When zircon-type ZrSiO4 (temperature: 300, grain: 20) is calculated with DFT (r2SCAN), the r2SCAN-BTE phonon thermal conductivity at 300 K, maximised over all directions is 24.00 W/(m K), the smallest principal value of the lattice thermal conductivity tensor at 300 K from the Boltzmann transport equation with r²SCAN is 20.19 W/(m K), the max-to-min anisotropy ratio of the phonon thermal conductivity at 300 K from r²SCAN BTE calculations is 1.19, the r2SCAN-BTE orientationally averaged lattice thermal conductivity at 300 K in the isotopically pure limit is 21.88 W/(m K), the average phonon linewidth-to-frequency ratio at 300 K from the Boltzmann transport equation with r2SCAN is 0.9 % and the relative coherence contribution to the lattice thermal conductivity at 300 K (BTE, r2SCAN) is 2 %.
We ran DFT (r2SCAN) on PbGa2S4 [Cccm, orthorhombic] (temperature: 300) and found that its r2SCAN-BTE phonon thermal conductivity at 300 K, maximised over all directions is 2.01 W/(m K), its κ_lat along the lowest-conductivity axis (T = 300 K, r²SCAN) is 0.47 W/(m K), its ratio of the largest to the smallest principal lattice thermal conductivity at 300 K calculated with r2SCAN is 4.3, its r2SCAN-BTE orientationally averaged lattice thermal conductivity at 300 K in the isotopically pure limit is 1.02 W/(m K), its mean fractional phonon linewidth ⟨Γ/ω⟩ at T = 300 K from r²SCAN is 5.1 % and its relative coherence contribution to the lattice thermal conductivity at 300 K (BTE, r2SCAN) is 18 %.
We ran DFT (r2SCAN) on BaSi2B2O8 [Pnma] (temperature: 300) and found that its r2SCAN-BTE phonon thermal conductivity at 300 K, maximised over all directions is 5.87 W/(m K), its r2SCAN-BTE orientationally averaged lattice thermal conductivity at 300 K in the isotopically pure limit is 4.60 W/(m K), its four-phonon (4ph) share of scattering among the phonons responsible for heat transport at 300 K from the Peierls–Boltzmann equation in r2SCAN is 6 % and its phonon MFP at 50% of cumulative κ_L at 300 K from the Boltzmann transport equation with r2SCAN is 43.8 nm.
We ran DFT (r2SCAN) on hexagonal Li2O2 [P63/mmc] (temperature: 300) and found that its r2SCAN-BTE phonon thermal conductivity at 300 K, maximised over all directions is 7.29 W/(m K), its r2SCAN-BTE orientationally averaged lattice thermal conductivity at 300 K in the isotopically pure limit is 6.82 W/(m K), its four-phonon (4ph) share of scattering among the phonons responsible for heat transport at 300 K from the Peierls–Boltzmann equation in r2SCAN is 18 % and its phonon MFP at 50% of cumulative κ_L at 300 K from the Boltzmann transport equation with r2SCAN is 6.5 nm.
When KBC7 [P-6m2, hexagonal] (temperature: 300) is calculated with DFT (r2SCAN), the r2SCAN-BTE phonon thermal conductivity at 300 K, maximised over all directions is 108.25 W/(m K), the κ_lat along the lowest-conductivity axis (T = 300 K, r²SCAN) is 3.81 W/(m K), the ratio of the largest to the smallest principal lattice thermal conductivity at 300 K calculated with r2SCAN is 28.4, the r2SCAN-BTE orientationally averaged lattice thermal conductivity at 300 K in the isotopically pure limit is 80.09 W/(m K), the average phonon linewidth-to-frequency ratio at 300 K from the Boltzmann transport equation with r2SCAN is 1.2 % and the phonon MFP at 50% of cumulative κ_L at 300 K from the Boltzmann transport equation with r2SCAN is 51.7 nm.
We ran DFT (r2SCAN) on Tm2S3 [P2_1/m, monoclinic] and found that its r2SCAN-BTE phonon thermal conductivity at 300 K, maximised over all directions is 4.01 W/(m K), its phonon MFP at 50% of cumulative κ_L at 300 K from the Boltzmann transport equation with r2SCAN is 25.5 nm, its r2SCAN-BTE orientationally averaged lattice thermal conductivity at 300 K in the isotopically pure limit is 2.84 W/(m K) and its four-phonon (4ph) share of scattering among the phonons responsible for heat transport at 300 K from the Peierls–Boltzmann equation in r2SCAN is 6 %.
When beta-K2SO4-type Ba2SiO4 (temperature: 300) is calculated with DFT (r2SCAN), the r2SCAN-BTE phonon thermal conductivity at 300 K, maximised over all directions is 1.23 W/(m K), the r2SCAN-BTE orientationally averaged lattice thermal conductivity at 300 K in the isotopically pure limit is 1.14 W/(m K), the four-phonon (4ph) share of scattering among the phonons responsible for heat transport at 300 K from the Peierls–Boltzmann equation in r2SCAN is 21 % and the phonon MFP at 50% of cumulative κ_L at 300 K from the Boltzmann transport equation with r2SCAN is 9.9 nm.
We ran DFT (r2SCAN) on RbLaO2 [R-3m, rhombohedral] (temperature: 300) and found that its r2SCAN-BTE phonon thermal conductivity at 300 K, maximised over all directions is 5.46 W/(m K), its κ_lat along the lowest-conductivity axis (T = 300 K, r²SCAN) is 2.37 W/(m K), its ratio of the largest to the smallest principal lattice thermal conductivity at 300 K calculated with r2SCAN is 2.3, its r2SCAN-BTE orientationally averaged lattice thermal conductivity at 300 K in the isotopically pure limit is 4.44 W/(m K), its mean fractional phonon linewidth ⟨Γ/ω⟩ at T = 300 K from r²SCAN is 3.2 % and its four-phonon (4ph) share of scattering among the phonons responsible for heat transport at 300 K from the Peierls–Boltzmann equation in r2SCAN is 14 %.
We ran DFT (r2SCAN) on KLiMg3O4 [Cm, monoclinic] and found that its r2SCAN-BTE phonon thermal conductivity at 300 K, maximised over all directions is 7.54 W/(m K), its phonon MFP at 50% of cumulative κ_L at 300 K from the Boltzmann transport equation with r2SCAN is 13.7 nm, its r2SCAN-BTE orientationally averaged lattice thermal conductivity at 300 K in the isotopically pure limit is 5.80 W/(m K) and its four-phonon (4ph) share of scattering among the phonons responsible for heat transport at 300 K from the Peierls–Boltzmann equation in r2SCAN is 12 %.
When Be2PdS3 [P4_2/mmc, tetragonal] (temperature: 300) is calculated with DFT (r2SCAN), the r2SCAN-BTE phonon thermal conductivity at 300 K, maximised over all directions is 63.89 W/(m K), the κ_lat along the lowest-conductivity axis (T = 300 K, r²SCAN) is 16.79 W/(m K), the ratio of the largest to the smallest principal lattice thermal conductivity at 300 K calculated with r2SCAN is 3.8, the r2SCAN-BTE orientationally averaged lattice thermal conductivity at 300 K in the isotopically pure limit is 52.46 W/(m K), the mean fractional phonon linewidth ⟨Γ/ω⟩ at T = 300 K from r²SCAN is 0.4 % and the relative coherence contribution to the lattice thermal conductivity at 300 K (BTE, r2SCAN) is 0.0 %.
We ran DFT (r2SCAN) on rhombohedral LaAlO3 [R-3c] (temperature: 300, grain: 20) and found that its r2SCAN-BTE phonon thermal conductivity at 300 K, maximised over all directions is 11.48 W/(m K), its r2SCAN-BTE orientationally averaged lattice thermal conductivity at 300 K in the isotopically pure limit is 10.15 W/(m K), its four-phonon (4ph) share of scattering among the phonons responsible for heat transport at 300 K from the Peierls–Boltzmann equation in r2SCAN is 10 % and its phonon MFP at 50% of cumulative κ_L at 300 K from the Boltzmann transport equation with r2SCAN is 4.2 nm.
We ran r²SCAN+rVV10 on chalcopyrite MgSiN2 [I-42d] (temperature: 300) and found that its r2SCAN-BTE phonon thermal conductivity at 300 K, maximised over all directions is 67.30 W/(m K), its r2SCAN-BTE orientationally averaged lattice thermal conductivity at 300 K in the isotopically pure limit is 69.27 W/(m K), its four-phonon (4ph) share of scattering among the phonons responsible for heat transport at 300 K from the Peierls–Boltzmann equation in r2SCAN is 2 % and its phonon MFP at 50% of cumulative κ_L at 300 K from the Boltzmann transport equation with r2SCAN is 125.8 nm.